formula & case & method & remark & (+1/−1) thermodynamic transition level above the valence band edge [eV] & (+1/−1) thermodynamic transition level below the conduction band edge [eV] \\
\hline
yavapaiite-type BaGeO$_{8}$P$_{2}$ & Ba-site Tb (Tb$_{Ba}$) & DFT-HSE06 & 4f levels left out & 4.35 & 2.19 \\